First-principles data

| Formula | Space group | System | Theory | Remark | Surface energy [J/m2] |
|---|---|---|---|---|---|
| LiNdSe2 | R-3m | (0001) surface, another cut | r2SCAN+rVV10 | may be polar | 1.01 |
| Si1 Ti2(130) surface | Immm | - | r²SCAN | - | 1.91 |
| Cs1 Ga1 Se3 Yb1(130) surface | Cmcm | - | r²SCAN | perhaps lowered by a distortion | 0.26 |
| Mn1 Ni3 Sn2(10-12) surface | P-3m1 | - | r²SCAN | - | 1.06 |
| Co2 Nb1 Si2 V1(110) surface | P-4m2 | no spin | r²SCAN | - | 3.02 |
| O5 Sc2 V1(023) surface | Cmc2_1 | - | r2SCAN+rVV10 | may be polar | 1.02 |
| Sr3Pb3Bi6Te16 | R-3m | (0001) surface | r2SCAN+rVV10 | - | 0.20 |
| CsDyS2 | P63/mmc | (0001) surface | r2SCAN+rVV10 | - | 0.56 |
| Ge25 Si14 Sn1(211) surface | P-4 | - | r²SCAN | may be polar | 1.36 |
| cubic NiP2 | Pa-3 | (100) surface, no spin | LDA | - | 1.37 |
| C31 Si33(211) surface | P-43m | - | r²SCAN | may be polar | 3.62 |
| NbO-type molybdenum mononitride(310) surface | - | - | r²SCAN | - | 2.08 |
| Ag1 Cd1 Mg1 Se4 Tl1(101) surface | P222_1 | - | r²SCAN | - | 0.36 |
| Al4 C1 N4 Si1(10-14) surface | R3m | - | r²SCAN | may be polar | 3.15 |
| Be2 Si1 Ta3(110) surface | Pnma | - | r²SCAN | - | 3.19 |
| Ba2 Hf3 Nb4 O15 Sr2(201) surface | P4/mmm | - | r²SCAN | - | 1.49 |
| As1 Bi1 O3(110) surface | P2_12_12_1 | - | r²SCAN | - | 0.35 |
| B1 Ga7 N8(021) surface | Cm | - | r²SCAN | - | 1.65 |
| B2 Ca1 Rh2(110) surface | Fddd | - | r²SCAN | - | 1.63 |
| N16 Ta3 W8(0001) surface | P-3m1 | - | r²SCAN | - | 0.05 |
| As1 O5 P1(11-1) surface | C2/c | - | r2SCAN+rVV10 | may be polar | 1.17 |
| In26 Li1 P26 W1(110) surface | F-43m | - | r2SCAN+rVV10 | may be polar | 0.77 |
| GeSi4Cl2 | P-3m1 | (10-10) surface | r2SCAN+D4 | - | 0.87 |
| B2 O6 Te1(100) surface | P2_1/c | - | r2SCAN+D4 | - | 1.10 |